DFT results

## SnPbGe3Si3 in Pm, biaxial ε∥ = -1%, (001) plane
PBEsol results
electronic DOS in a window of about ±0.2 eV centered on the Fermi energy: 0.089 states/eV per atom
energy relative to the unstrained structure: 1.971 meV per atom
average in-plane stress (σxx + σyy)/2 (tensile > 0): -1.241 GPa

## Ta5V in Cmmm
BLYP results
electronic DOS in a window of about ±0.2 eV centered on the Fermi energy: 1.477 states/eV per atom

## CdSn2Se3 in P-3m1
LDA results
electronic DOS in a window of about ±0.2 eV centered on the Fermi energy: 0.031 states/eV per atom

## La4Pd2Zn2BC in I4/mmm, -2.4% [100] uniaxial strain
HSE06 results
electronic DOS in a window of about ±0.2 eV centered on the Fermi energy: 0.468 states/eV per atom
energy relative to the unstrained structure: 2.102 meV per atom
stress along the uniaxial loading direction (positive for tension): -1.238 GPa

## MoNi5 in Cmmm
r2SCAN results
electronic DOS in a window of about ±0.2 eV centered on the Fermi energy: 0.876 states/eV per atom

## Co2ZnSn in Fm-3m, +0.8% biaxial strain in the (110) plane
optB88-vdW results
electronic DOS in a window of about ±0.2 eV centered on the Fermi energy: 0.677 states/eV per atom
mean Fermi speed: 3.018 10⁵ m/s
spin polarization near the Fermi level: 34.65 %
highest spin moment of any atom: 0.234 μ_B

## WMoNi2 in Pm
AM05 results
electronic DOS in a window of about ±0.2 eV centered on the Fermi energy: 0.902 states/eV per atom

## Mn2Fe3 in Fmmm, under an applied pressure of 6 GPa
HSE12s results
electronic DOS in a window of about ±0.2 eV centered on the Fermi energy: 0.416 states/eV per atom
spin polarization near the Fermi level: -44.16 %
highest spin moment of any atom: 4.235 μ_B

## La3GaO in Pm-3m
r2SCAN results
electronic DOS in a window of about ±0.2 eV centered on the Fermi energy: 0.600 states/eV per atom
direction-averaged Drude plasma frequency: 3.964 eV
⟨ρλ⟩ (orientational average): 17.37 10⁻¹⁶ Ω m²

## dicobalt nitride in Pnnm, biaxial ε∥ = +2.4%, (001) plane
r2SCAN results
electronic DOS in a window of about ±0.2 eV centered on the Fermi energy: 0.811 states/eV per atom
energy relative to the unstrained structure: 12.75 meV per atom
average in-plane stress (σxx + σyy)/2 (tensile > 0): 9.215 GPa

## Ti4RhAg in P4/mmm
WC results
electronic DOS in a window of about ±0.2 eV centered on the Fermi energy: 0.593 states/eV per atom

## YNi3Ga2 in Cmmm
HISS results
electronic DOS in a window of about ±0.2 eV centered on the Fermi energy: 0.528 states/eV per atom

## V2Co3 in I4/mmm, at 16 GPa
AM05 results
electronic DOS in a window of about ±0.2 eV centered on the Fermi energy: 0.973 states/eV per atom
spin polarization near the Fermi level: -19.89 %
highest spin moment of any atom: 1.007 μ_B

## HfRuCuSi2 in I-4m2, +1.5% biaxial strain in the (001) plane
r2SCAN results
electronic DOS in a window of about ±0.2 eV centered on the Fermi energy: 0.609 states/eV per atom
energy relative to the unstrained structure: 4.610 meV per atom
average in-plane stress (σxx + σyy)/2 (tensile > 0): 3.489 GPa

## Cs2ZnF5 in P4/mmm, biaxial ε∥ = +1%, (001) plane
HSE06 results
remark: doubtful: the average over energy may be far from the value at the Fermi level itself, and can even change the other way
electronic DOS in a window of about ±0.2 eV centered on the Fermi energy: 0.699 states/eV per atom

## NiAs-type titanium(II) selenide in P6_3/mmc, biaxial ε∥ = -1%, (11-20) plane
HSE06 results
electronic DOS in a window of about ±0.2 eV centered on the Fermi energy: 0.319 states/eV per atom
mean Fermi speed: 2.989 10⁵ m/s
energy relative to the unstrained structure: 1.071 meV per atom
average in-plane stress (σxx + σyy)/2 (tensile > 0): -1.609 GPa

## Cu2NiO2 in R-3m
PBEsol results
electronic DOS in a window of about ±0.2 eV centered on the Fermi energy: 0.458 states/eV per atom
spin polarization near the Fermi level: 60.83 %
highest spin moment of any atom: 0.855 μ_B

## ErPtBi in F-43m
PBEsol results
remark: doubtful
electronic DOS in a window of about ±0.2 eV centered on the Fermi energy: 2.760 states/eV per atom

## ZrTa5Pt2 in P-4m2, constrained to the TiTa5Pt2 lattice
WC results
electronic DOS in a window of about ±0.2 eV centered on the Fermi energy: 0.710 states/eV per atom

## SrSiP in P4/nmm
r2SCAN results
electronic DOS in a window of about ±0.2 eV centered on the Fermi energy: 0.290 states/eV per atom

## BaCuTe2 in I-4m2
PBEsol results
electronic DOS in a window of about ±0.2 eV centered on the Fermi energy: 0.550 states/eV per atom
mean Fermi speed: 3.907 10⁵ m/s
Hill-averaged shear modulus GH: 21.96 GPa
VRH-averaged elastic modulus E: 57.28 GPa
stiffness matrix element C11: 85.05 GPa
stiffness matrix element C12: 29.96 GPa

## HfNb2Se5Te in Cm
LDA results
electronic DOS in a window of about ±0.2 eV centered on the Fermi energy: 0.585 states/eV per atom

## W2Mo4RuCu in Pmmm
HSE06 results
electronic DOS in a window of about ±0.2 eV centered on the Fermi energy: 0.753 states/eV per atom

## Ti4TaV3Mn2 in Amm2
LDA results
electronic DOS in a window of about ±0.2 eV centered on the Fermi energy: 1.457 states/eV per atom

## NbPd2P2 in P-3m1
AM05 results
electronic DOS in a window of about ±0.2 eV centered on the Fermi energy: 0.540 states/eV per atom

## Zr2Ti2GeSi in P4mm
WC results
electronic DOS in a window of about ±0.2 eV centered on the Fermi energy: 0.890 states/eV per atom

## trigonal barium silicide, shear strain of +1.8% between the [0001] and [1-100] directions
r2SCAN+SOC results
electronic DOS in a window of about ±0.2 eV centered on the Fermi energy: 0.278 states/eV per atom
mean Fermi speed: 5.691 10⁵ m/s
energy relative to the unstrained structure: 1.323 meV per atom
stress in shear: 0.912 GPa

## MgYPd2 in Fm-3m
LAK results
electronic DOS in a window of about ±0.2 eV centered on the Fermi energy: 0.520 states/eV per atom
mean Fermi speed: 7.095 10⁵ m/s

## CaPd5Si in P4/mmm
r2SCAN results
electronic DOS in a window of about ±0.2 eV centered on the Fermi energy: 0.248 states/eV per atom

## Heusler Rh2CuSn in Fm-3m
PBEsol results
electronic DOS in a window of about ±0.2 eV centered on the Fermi energy: 0.398 states/eV per atom
mean Fermi speed: 5.112 10⁵ m/s

## AgRhPdZn in F-43m
PBEsol results
electronic DOS in a window of about ±0.2 eV centered on the Fermi energy: 0.954 states/eV per atom
mean Fermi speed: 2.480 10⁵ m/s
Hill-averaged shear modulus GH: 32.81 GPa
VRH-averaged elastic modulus E: 92.60 GPa
stiffness matrix element C11: 179.7 GPa
stiffness matrix element C12: 170.4 GPa

## BaAg2NbS4 in I222
PBEsol results
electronic DOS in a window of about ±0.2 eV centered on the Fermi energy: 0.751 states/eV per atom